Calculated properties

| Crystal | Space group | Theory | Result |
|---|---|---|---|
| In2Mg2LaBa | P-3m1, no. 164 | DFT (r2SCAN) | shear elastic modulus 25.4 GPa; E 61.2 GPa; Poisson's ratio ν 0.21; mass density 4.76 g/cm³; bulk modulus (K) 33.5 GPa; Ranganathan–Ostoja-Starzewski anisotropy index 0.60 |
| Tl2NaRbBr4 | P2/m, no. 10 | r²SCAN+rVV10 | volume 35 A^3/atom |
| Ga9Co2La | P6/mmm, no. 191 | DFT (r2SCAN) | average Bader volume per La atom 24.7 Å^3; average Bader volume per Co atom 13.2 Å^3; average Bader volume per Ga atom 16.8 Å^3 |
| Pt3RhMg2Si4 | P-4m2, no. 115 | DFT (r2SCAN) | L* value 78; colour parameter a* 2; colour coordinate b* -1; colour coordinate C* (CIELAB) 3 |
| Al2GaPd4La | R-3m, no. 166 | DFT (r2SCAN) | V_zz at the La nucleus -7.34 ×10²¹ V/m²; quadrupole asymmetry parameter for lanthanum 0.00; magnitude of e²qQ/h at the La site 36.6 MHz; max. NQR freq. (La) 7.83 MHz; V_zz at the Ga nucleus 1.04 ×10²¹ V/m²; quadrupole asymmetry parameter for gallium 0.00 |
| Ni3Gd2Si5 | Ibam, no. 72 | DFT (r2SCAN) | magnetic moment 0.0 μB/atom |
| PdRhFe | I4mm, no. 107 | DFT (r2SCAN) | site-resolved magnetic moment (Fe) 3.37 μ_B; site-resolved magnetic moment (Rh) 0.82 μ_B; site-resolved magnetic moment (Pd) 0.35 μ_B |
| Sc2NH2 | P-3m1, no. 164 | DFT (r2SCAN) | ρλ product along the least favorable axis 16.9 ×10⁻¹⁶ Ω m² |